Calculated properties

formula  case  functional  remark  log10 of the net rate per site in s⁻¹, ignoring competing reactions (150 °C)  log10 of the net rate per site in s⁻¹, ignoring competing reactions (250 °C)  log10 of the net rate per site in s⁻¹, ignoring competing reactions (350 °C)
pristine W(110)  reaction Mo(C6H6)2 → C12H11Mo* + H* (by C-H scission) at a full inhibitor layer of butanethiol (bound by BuSH → C4H9* + S* + ½ H2; 2.7 per nm²), 1.48 nm² cell, gas at 10 Pa  transition-state theory on r2SCAN+rVV10  not checked against measurements; a structure isn't fully relaxed; assumes that the H is carried off; from a constrained structure, not a true saddle; the inhibitors move aside, over an unknown barrier; the top may be a constrained point on the way into the layer; the true top may be higher; with estimated vibrations  -14.6  -12.0  -10.1